First-principles data

Task: estimate the WC result for a (0 1 0)-oriented monoclinic K2HgCl4 surface (No. 12) (6.2-Å-thick slab).
Answer: IP 5.3 eV

Task: estimate the r²SCAN result for a (11-20)-oriented rhombohedral YGaSe2 surface (No. 166) (4.0-Å-thick slab).
Answer: IP 5.2 eV